{"compound": "bare Cu(111)", "system": "surface Cu atom (bonded to 9 Cu, and to N of the adsorbate; 0.1 Å above the adsorbate-free surface's top heavy atom; one of 3 alike) beside intact adsorbed NH, coverage 1.14 per nm²", "method": "r2SCAN+rVV10", "Cu-Cu bond length (min) [Å]": 2.47, "largest bond length d(Cu–Cu) [Å]": 2.68, "bond length between surface Cu and adsorbate N [Å]": 1.88}